{"compound": "Cl-substituted 2H-MoSe2 (P63/mmc, 6.25% of the Se sublattice, 2.0×10²¹ dopants/cm³)", "system": "layered crystal in bulk form, neutral dopant superlattice, r2SCAN+rVV10 cell parameters of the undoped host, SOC excluded", "method": "r2SCAN on r2SCAN+rVV10 geometries", "remark": "not checked against measurements", "energy of the conduction valley at 0.25 of the way from K to H relative to the band edge (undoped host) [eV]": 0.179, "change on doping in the energy of the conduction valley at 0.25 of the way from K to H relative to the band edge [eV]": 0.104, "depth of the valence valley at K below the valence band edge (undoped host) [eV]": 0.323, "change on doping in the depth of the valence valley at K below the valence band edge [eV]": -0.032}